{"formula": "strontium magnesium germanide (SrMg6Ge2)", "sg": "P4/mmm", "xc": "r²SCAN+SOC", "mean density of states in a window of roughly ±0.4 eV centred on EF [states/eV per atom]": 0.305}